## AgCu3Ni2Sn2 intermetallic (Amm2), pressurized to 16 GPa
PBE results
DOS near EF (about ±0.2 eV): 0.400 states/eV per atom